Computed values

According to r2SCAN+rVV10, P42/nmc-phase HfO2 whose cation sites are 6.25% Mg and whose O sites are 3.12% vacant, the vacancies compensating the dopant (+2% biaxial strain relative to the polar phase's (001) plane, lowest-energy orientation for this phase, one Hf30Mg2O62 SQS cell) (remark: the tetragonal cell is distorted, and is tetragonal only on average) has a cell volume normalised by the number of cation sites of 34.07 Å^3 and a half the trace of the in-plane stress tensor (tensile positive) of 7.9 GPa.